1. technetium–barium neutral-atom pair in isolation, zero of energy at infinitely separated atoms, lowest electronic state obtained: scalar-relativistic MP2 (remark: not checked against measurements; far from CCSD(T), as second order isn't enough) interaction potential at an internuclear distance of 1.6 Å 15.29 eV, interaction potential at an internuclear distance of 1.8 Å 3.504 eV
2. gas-phase reaction Al(C2H5)I2 → AlHI2 + C2H4: transition-state theory on r²SCAN-D4//PBE0-D3(BJ) with Lindemann falloff (remark: the same calculation in ωB97M-V missed its lab check on main-group rates; the saddle lies below the separated products) lg(k/s⁻¹) at 300 °C in 100 Pa of N2 0.3
3. In-Ga-Zn oxide (amorphous, 1:1:4 metal atomic ratio), Zn atom (bonded to 4 O; 3.90 Å from the defect) at interstitial H (charge -1; as a hydroxyl; nearest metals Zn at 2.2 Å, Zn at 2.7 Å, In at 2.7 Å, Zn at 2.7 Å and Zn at 2.8 Å): DFT (r2SCAN) (remark: such values missed their lab check; a learned potential made the glass; it may ionize in a larger cell; metals trap two of the electrons, and in HSE06 such forms are almost never as stable as charge +1) ⁶⁷Zn quadrupolar coupling constant C_Q -13.3 MHz, η (EFG) 0.77
4. gaseous Ru(EtCp)(CH3): ωB97X-D3(BJ) permanent electric dipole moment (μ) 1.28 D
5. hydroxylated α-Al2O3(0001) surface with 15.3 bridging OH groups per nm², surface Al atom (bonded to 5 O; 1.4 Å below the adsorbate-free surface's top heavy atom) beside intact adsorbed AlMe, at a coverage of 0.73/nm²: HSE06 ΔSCF on r²SCAN+rVV10 geometries (remark: its lab check passed, but had no case like this; at best metastable, as a reacted form is lower; a bond of the surface opens) Al 2p3/2 chemical shift referenced to the substrate's own Al 2p3/2 line 0.45 eV
6. near-interface regular Zn–O bond, a-Al2O3 on a-InGa3Zn2O8, 1.6 Å into the amorphous InGa3Zn2O8 from interface 1, total charge 0, reaction: Zn-O + H2 → Zn-H + H-O: RPBE (remark: one path at one site in one model; not checked against measurements) ETS − EIS 0.41 eV, back-reaction barrier, Eb,rev 0.13 eV, ΔE = E_final − E_initial 0.28 eV
7. Pca21-phase ZrO2 doped with 6.25% Y and 3.12% Ti (cation-site basis) and containing 1.56% compensating O vacancies (O-site basis), σ = 0, one Zr29Y2TiO63 SQS supercell, coherent polarization reversal with polar/spacer layer exchange: DFT (r2SCAN) (remark: the same calculation in r2SCAN+rVV10 missed its lab check; real films switch at far lower fields) intrinsic coercive field from the maximum slope of the switching path, forward 6.5 MV/cm, backward intrinsic coercive field (maximum-slope estimate from the switching path) 5.0 MV/cm
8. alpha-PdBi2 (C2/m, no. 12), r2SCAN-optimized geometry with lattice parameters b < c < a: LAK mean Fermi velocity vF 8.17 ×10⁵ m/s
9. amorphous Ga-Zn oxide (Ga:Zn = 1:1), O atom (bonded to 1 Ga and 3 Zn; 2.98 Å from the defect) at interstitial H (charge -1; as H on metal; nearest metals Zn at 1.6 Å, Ga at 2.6 Å, Zn at 2.6 Å, Zn at 3.0 Å and Ga at 3.1 Å): HSE06 on r²SCAN geometries (remark: such values missed their lab check; a learned potential made the glass; usually not the lowest form at this charge) ¹⁷O quadrupole coupling constant (C_Q) -2.22 MHz
10. AlN(10-10), with one OH on each top Al and one H on each top N, after adsorbing 6.5 HF per nm², reaction HF(g) → HF(surface, split or whole), lateral cell area of 0.93 nm²: HSE06//r²SCAN+rVV10 (remark: not checked against measurements; a rebuilt layer, which a real surface needn't reach; the starting surface has a lower form) mean reaction energy between zero coverage and this coverage -1.89 eV, mean ΔE_rxn from 4.3 nm⁻² up to this coverage -1.63 eV
11. otherwise H-terminated 4H-SiC(000-1) with bilayer steps, reaction SiHCl3(g) → SiHCl2* + Cl* (dissociative adsorption; SiHCl2 goes to the C atom and Cl to the Si atom) at an atom of a step's edge and a top atom bonded to it (bare Si and bare C), 2.62 nm² slab cell: r²SCAN+rVV10 zero-point vibrational energy (ZPVE) correction to the barrier height, measured from the adsorbed state 0.00 eV, zero-point correction to ETS, with the separated reactants as the zero of energy 0.01 eV, change in zero-point energy on adsorption, before reaction 0.01 eV, ZPE correction to the reaction energy, separated reactants → product 0.06 eV
12. the reaction CH3OH* → CH3O* + H* on Al-terminated Al3Ti(110): rev-vdW-DF2 (remark: this method missed its lab check) Ea from the adsorbed reactant 0.54 eV, apparent activation barrier, referenced to the gas-phase reactant -0.16 eV
13. zinc-blende AlAs (F-43m), interstitial Si, charge +2, no free-carrier scattering: HSE06 (partly with r²SCAN force constants) + T-matrix and Boltzmann transport (remark: the same calculation in r2SCAN missed its lab check on dopants that give free carriers; the defect's scattering is probably a little low) defect concentration at which κ_latt(300 K) is 10% below its defect-free value 1.7e+18 per cm³, defect concentration at which κ_latt(300 K) is 50% below its defect-free value 2.6e+19 per cm³
14. niobium–lanthanum neutral-atom pair in isolation, lowest-energy electronic solution found, head-on encounter, energy as ECM: scalar-relativistic CCSD(T) (remark: not checked against measurements) distance of closest approach r0 at E = 10 eV 1.678 angstrom, distance of closest approach r0 at E = 30 eV 1.489 angstrom, distance of closest approach r0 at E = 100 eV 1.228 angstrom, distance of closest approach r0 at E = 300 eV 0.971 angstrom, distance of closest approach r0 at E = 1000 eV 0.710 angstrom, distance of closest approach r0 at E = 3000 eV 0.511 angstrom
15. monoclinic hafnium oxide, H on the O site, O site with CN = 3, H off-center, q = -1, defect conc. 1E20/cm3, excl. free-carrier scattering, direction-averaged: HSE06 (partly with r²SCAN force constants) + T-matrix and Boltzmann transport (remark: the same calculation in r2SCAN missed its lab check on dopants that give free carriers; the defect's scattering is probably a little low; the change in the bonds probably reaches beyond the atoms calculated; the host's anharmonic force constants fit less well than usual; rough, as an atom is too loosely held to be harmonic) κL at 200 K 13.9 W m-1 K-1, κL at 400 K 7.69 W m-1 K-1, κL at 600 K 5.51 W m-1 K-1
16. α-cristobalite SiO2 (101) with a trimethylsiloxy grafting density of 2.4 nm⁻² and a surface OH density of 2.4 nm⁻², surface C atom (bonded to 2 H and Si, and to C of the adsorbate; 0.3 Å below the adsorbate-free surface's top heavy atom) beside reacted CF2 (turned into CHF2 (with H from the slab, on C)), at a coverage of 0.61/nm²: r²SCAN on r²SCAN+rVV10 geometries (remark: one of several forms of this termination; other products may be lower) ground-state Bader charge of C -0.60 e, Bader charge on C in the core-hole state, including the charge of the hole -1.36 e
17. gas-phase ion-pair formation e⁻ + GaMe2(CH2tBu) → GaMe(CH2tBu)⁺ + CH3⁻ + e⁻: B2GP-PLYP-D3(BJ)//ωB97X-D3(BJ) (remark: not checked against measurements) thermodynamic threshold energy at 0 K 8.76 eV
18. gaseous ZrCpCl3, name: trichloro(cyclopentadienyl)zirconium: ωB97M-V//ωB97X-D3(BJ) (remark: not checked against measurements) ionisation energy (vertical) 9.82 eV, adiabatic ionization energy 9.32 eV, vertical electron affinity 0.63 eV, AEA 1.17 eV, anion vertical detachment energy 1.55 eV
19. rutile tin dioxide, N–Zn complex (N_O–Zn_Sn), charge +3, atom: Zn with 4 O at 1.85 to 2.13 Å, part of the defect: PBEsol ΔSCF on r²SCAN geometries (remark: such values missed their lab check, which had only other elements) Zn 2p core-level shift with respect to Zn_Sn in the -2 charge state 2.47 eV
20. surface scission of the Ni–CH3N(CH2)CH2CH2N(CH3)CH3 bond, Ni(CH3N(CH2)CH2CH2N(CH3)CH3)* → Ni* + CH3N(CH2)CH2CH2N(CH3)CH3*, on NiSi(111) with mixed Ni/Si termination: harmonic transition-state theory on optB88-vdW//rev-vdW-DF2 (remark: the same calculation in rev-vdW-DF2 missed its lab check on barriers; the surface itself rearranges; a lower minimum than the products' lies just after the saddle) log₁₀(k_−1/s⁻¹), reverse step, per site with θ = 1 for each reacting adsorbate, T = 300 °C 10.0
21. V_O + H near the interface of a-HfO2 on a-InGa3Zn2O8, depth in a-InGa3Zn2O8 = 1.4 Å, relative to interface 1: DFT (r2SCAN) (remark: one site in one model; shallow levels aren't counted; the passivant doesn't stay bonded at the defect; includes a wider rearrangement of the stack; its depth differs with its charge) lowest-formation-energy charge state across the whole amorphous InGa3Zn2O8 band gap 3 e
22. capture of a free electron by vapor-phase CHF2CF2CHF2 with dissociation to CHF2CF2⁻ + CHF2, parent molecule: 1,1,2,2,3,3-hexafluoropropane: B2GP-PLYP-D3(BJ)//ωB97X-D3(BJ) (remark: not checked against measurements) thermodynamic threshold energy at 0 K 2.30 eV
23. Mo-for-Ru substitution at the Σ5 (310)[001] symmetric tilt grain boundary in RuAl of CsCl type, solute coverage of one atom per 0.84 nm²: DFT (r2SCAN) (remark: not checked against measurements) Rice-Wang strengthening energy per solute atom (positive = strengthening, negative = embrittling), solute in its most stable site on either fracture surface -0.26 eV, change in work of separation per unit area (solute at its most stable site on either fracture surface) -0.05 J m-2, surface binding energy of the solute with respect to a substitutional site in bulk RuAl, most stable site on either fracture surface, negative for binding -1.43 eV
24. Al on the Si site at the coincidence interface between B20 CoSi(001) and Ti-terminated TiN(111), area per solute 1.15 nm², supercell with 6:15 surface cells, rotation angle 0°, in-plane strains in TiN of 1.5% and -2.4%: DFT (r2SCAN) (remark: not checked against measurements; an idealized interface, with no sites tried inside the TiN; the host has moments that may be an artifact; the interface was relaxed in a higher electronic state) segregation energy at the most stable site, relative to a substitutional site in bulk CoSi (negative = favorable segregation) -0.20 eV